Computed values

Ru-atom interstitial in amorphous SiCN:H film material with hydrogen concentration of 39 at.%, net charge -1, Fermi energy at midgap, cell average over ground-state sites by PBEsol on r2SCAN geometries (remark: not checked against measurements; the glass is a bond-switching model; this method may prefer other sites) -> solution energy with bulk ruthenium as the reference state 3.11 eV, solution energy referenced to the isolated Ru atom -4.65 eV
ScAl3 [Pm-3m, No. 221], Ni_Sc defect, rich limits from the elemental reference phases or the onset of spontaneous vacancy formation, neglecting secondary compound phases by PBEsol on r2SCAN geometries (remark: not checked against measurements) -> Ni impurity formation energy in the Al-rich limit, referenced to bulk Ni 0.08 eV, Ni impurity formation energy in the Sc-rich limit, referenced to bulk Ni 1.97 eV
non-crystalline AlN, one Ar atom, most stable location in one simulation box, center-to-nearest-atom distance in undisturbed glass: 0.78 Å, shortest contact: Ar···Al 2.52 Å by r2SCAN+rVV10 (remark: not checked against measurements; a learned potential made the glass; bonds of the glass change) -> solution energy (relative to the free gas, negative if bound) 2.97 eV, zero-point correction to the dissolution energy 0.04 eV
TiSi2 [Fddd, No. 70], V_Ti–C complex, C neighboring 4 Si, incl. Ti vacancy formation, μ_C from CH4 with H2 as product, μ_Ti from pure Ti by PBEsol on rescaled r2SCAN geometries (remark: not checked against measurements) -> dissolution energy neglecting zero-point vibrations 6.88 eV, energy of dissolution (r2SCAN ZPVE included) 6.32 eV
extra gallium atom in amorphous SiOₓ where x = 1.5, charge state q = 0, lowest-energy site per supercell, averaged over supercells by HSE06 on r2SCAN geometries (remark: not checked against measurements; the glass is a bond-switching model; the glass settled further in some cells) -> solution energy referenced to the isolated Ga atom -0.46 eV
additional iridium atom in the amorphous WSi2 matrix, starting positions at the largest voids, after relaxation, mean over sites by RPBE on r2SCAN geometries (remark: not checked against measurements; a learned potential made the glass) -> solution energy with bulk iridium as the reference state -1.37 eV
Al2Cu [I4/mcm, No. 140], I_i defect, lowest-energy site, I referenced to HI with H2 as by-product by r2SCAN+rVV10 on rescaled r2SCAN geometries (remark: not checked against measurements; the small cell strains the interstitial, raising its energy) -> dissolution energy neglecting zero-point vibrations 4.49 eV, energy of dissolution (r2SCAN ZPVE included) 4.51 eV
single Ga atom inserted into an organosilicate glass network (SiCOH) with a 2:3 ratio of methyl groups to Si atoms, charge state q = 0, lowest-energy site per supercell, averaged over supercells by HSE06 on r2SCAN geometries (remark: not checked against measurements; the glass is a bond-switching model) -> solution energy referenced to the isolated Ga atom -0.07 eV
AuAl2 [Fm-3m], Cl trapped at a vacancy of Au, Cl next to 8 Al, including the vacancy's formation, Cl taken from HCl with release of H2, removed Au referred to the pure element by r2SCAN+rVV10 on rescaled r2SCAN geometries (remark: not checked against measurements; it has a very soft mode at the vacancy, so its vibrations are rough) -> energy of dissolution (r2SCAN ZPVE included) 3.23 eV
Al-atom interstitial in amorphous SiCN:H film material with hydrogen concentration of 39 at.%, net charge +1, Fermi energy at midgap, cell average over ground-state sites by HSE06 on r2SCAN geometries (remark: not checked against measurements; the glass is a bond-switching model; the glass settled further in some cells) -> solution energy referenced to the isolated Al atom -3.17 eV
methylated silica glass (SiCOH) with three Si atoms for every two methyl groups (simulation cell Si27C18O45H54), one NO molecule, most stable location in one simulation box, center-to-nearest-atom distance in undisturbed glass: 2.6 Å, shortest contact: O···H 2.54 Å by rev-vdW-DF2 on r2SCAN+rVV10 geometries (remark: not checked against measurements; the glass is a bond-switching model; the search can miss sites where the gas takes an electron or reacts) -> solution energy (relative to the free gas, negative if bound) -0.21 eV
Ti3SiC2 [P63/mmc], interstitial Al by r²SCAN (remark: not checked against measurements; a lower, disordered structure isn't counted; it pushes an atom of Si off its site) -> impurity formation energy of Al with μ_Al = E_bulk(Al) 1.43 eV
AlRh [Pm-3m, No. 221], N_i defect, N at its most stable position, relative to N2 gas by RPBE on rescaled r2SCAN geometries (remark: not checked against measurements) -> dissolution energy neglecting zero-point vibrations 3.06 eV, energy of dissolution (r2SCAN ZPVE included) 3.08 eV
Al2Pt [Fm-3m, No. 225], F_i defect, most favorable position, F surrounded by 2 Al and 1 Pt atoms, with respect to F in gaseous F2 by r2SCAN+rVV10 on rescaled r2SCAN geometries (remark: not checked against measurements; a lower, broken-up form of the interstitial isn't counted) -> dissolution energy neglecting zero-point vibrations -1.84 eV, energy of dissolution (r2SCAN ZPVE included) -1.82 eV
Cs-atom interstitial in amorphous SiCN:H film material with hydrogen concentration of 39 at.%, net charge +1, Fermi energy at midgap, cell average over ground-state sites by r²SCAN (remark: not checked against measurements; the glass is a bond-switching model; the glass settled further in some cells) -> solution energy with bulk cesium as the reference state -0.84 eV, solution energy referenced to the isolated Cs atom -1.51 eV
Al3Ti [I4/mmm, No. 139], Hf_Ti defect, rich limits from the elemental reference phases or the onset of spontaneous vacancy formation, neglecting secondary compound phases by optB86b-vdW on r2SCAN geometries (remark: not checked against measurements) -> Hf impurity formation energy in the Ti-rich limit, referenced to bulk Hf 0.13 eV, Hf impurity formation energy in the Al-rich limit, referenced to bulk Hf -1.49 eV
single Ba atom inserted into an organosilicate glass network (SiCOH) with a 2:3 ratio of methyl groups to Si atoms, net charge +2, Fermi energy at midgap, cell average over ground-state sites by r²SCAN (remark: not checked against measurements; the glass is a bond-switching model) -> solution energy with bulk barium as the reference state -1.86 eV, solution energy referenced to the isolated Ba atom -3.88 eV
AlNi [Pm-3m, No. 221], Ti_Al defect, rich limits from the elemental reference phases or the onset of spontaneous vacancy formation, neglecting secondary compound phases by PBEsol on r2SCAN geometries (remark: not checked against measurements) -> Ti impurity formation energy in the Ni-rich limit, referenced to bulk Ti -0.95 eV, Ti impurity formation energy in the Al-rich limit, referenced to bulk Ti 0.16 eV
amorphous GeS2, one He atom, at one cell's lowest site, centred 3.64 Å from the nearest atom of the undisturbed glass, closest contact He to S 3.65 Å by r2SCAN+rVV10 (remark: not checked against measurements; a learned potential made the glass) -> solution energy (relative to the free gas, negative if bound) -0.03 eV, zero-point correction to the dissolution energy 0.01 eV
an extra Cu atom in amorphous SiO2, charge 0, mean over cells' lowest sites by r2SCAN+rVV10 on r2SCAN geometries (remark: not checked against measurements; a learned potential made the glass) -> solution energy with bulk copper as the reference state 3.43 eV, solution energy referenced to the isolated Cu atom -0.70 eV
Ta [Im-3m, No. 229], Mn_Ta defect by optB86b-vdW on r2SCAN geometries (remark: not checked against measurements) -> impurity formation energy of Mn with μ_Mn = E_bulk(Mn) 0.05 eV
additional sodium atom in the amorphous Ta2N matrix, starting positions at the largest voids, after relaxation, mean over sites by r²SCAN (remark: not checked against measurements; a learned potential made the glass; the glass settled further at some sites) -> solution energy with bulk sodium as the reference state 1.42 eV
amorphous HfAl2O5, one He atom, at one cell's lowest site, centred 2.35 Å from the nearest atom of the undisturbed glass, closest contact He to O 2.44 Å by rev-vdW-DF2 on r2SCAN+rVV10 geometries (remark: not checked against measurements; a learned potential made the glass) -> solution energy (relative to the free gas, negative if bound) 0.31 eV
non-crystalline Ta2O5, one N2 molecule, most stable location in one simulation box, center-to-nearest-atom distance in undisturbed glass: 2.55 Å, shortest contact: N···Ta 2.50 Å by r2SCAN on r2SCAN+rVV10 geometries (remark: not checked against measurements; a learned potential made the glass) -> solution energy (relative to the free gas, negative if bound) 0.47 eV
an extra Mg atom in fluorosilicate glass (SiOF) with 7% F, charge +2, Fermi level at mid-gap, mean over cells' lowest sites by r2SCAN+rVV10 on r2SCAN geometries (remark: not checked against measurements; the glass is a bond-switching model) -> solution energy with bulk magnesium as the reference state -0.23 eV, solution energy referenced to the isolated Mg atom -2.05 eV
sp²-bonded amorphous BN, one H2 molecule, most stable location in one simulation box, center-to-nearest-atom distance in undisturbed glass: 2.85 Å, shortest contact: H···B 2.69 Å by r2SCAN+rVV10 (remark: not checked against measurements; the glass is a bond-switching model; for the intact gas, which may also react with the glass) -> solution energy (relative to the free gas, negative if bound) -0.16 eV, zero-point correction to the dissolution energy 0.08 eV
H-free amorphous silicon oxycarbide with 9 at.% C (Si42C10O64 model), one He atom, at one cell's lowest site, centred 2.97 Å from the nearest atom of the undisturbed glass, closest contacts He to O 2.98 Å and He to O 2.98 Å by r2SCAN on r2SCAN+rVV10 geometries (remark: not checked against measurements; the glass is a bond-switching model) -> solution energy (relative to the free gas, negative if bound) 0.00 eV
Pt [Fm-3m, No. 225], bound vacancy–oxygen pair, O coordinated by 3 Pt, vacancy formation energy included, O referenced to gas-phase O2 by PBEsol on rescaled r2SCAN geometries (remark: not checked against measurements; run without spin, though r2SCAN would give the crystal moments) -> dissolution energy neglecting zero-point vibrations 1.32 eV, energy of dissolution (r2SCAN ZPVE included) 1.36 eV
fluorinated silicate glass (SiOF) containing 7 at.% F (Si36F8O68 cell), one Cl2 molecule, most stable location in one simulation box, center-to-nearest-atom distance in undisturbed glass: 3.03 Å, shortest contact: Cl···O 2.97 Å by r2SCAN on r2SCAN+rVV10 geometries (remark: not checked against measurements; the glass is a bond-switching model) -> solution energy (relative to the free gas, negative if bound) -0.05 eV
an extra Mo atom in amorphous Ru80P20, relaxed from the largest voids, mean over sites by RPBE on r2SCAN geometries (remark: not checked against measurements; a learned potential made the glass) -> solution energy with bulk molybdenum as the reference state 0.26 eV, solution energy at the saddle point of the lowest-barrier hop, relative to bulk Mo 1.63 eV
CoSi2 [Fm-3m], Ta on Co's site by PBEsol on r2SCAN geometries (remark: not checked against measurements) -> defect formation energy of dissolved Ta, chemical potentials fixed by bulk Ta and bulk Co 3.18 eV
Pd2Si [P-62m], O trapped at a vacancy of Si, the lowest of the inequivalent Si sites, O next to 1 Si, host Si displaced off the lattice sites, including the vacancy's formation, O taken from H2O with release of H2, removed Si referred to the pure element by RPBE on rescaled r2SCAN geometries (remark: not checked against measurements) -> dissolution energy neglecting zero-point vibrations 3.77 eV, energy of dissolution (r2SCAN ZPVE included) 3.54 eV